Calculated properties

Calculations on monoclinic ordered Ta₀.₂₅Nb₀.₇₅B (space group No. 8) with r2SCAN yield a mean separation ⟨d⟩ between boron and its 2 closest neighbors of 1.886 Å.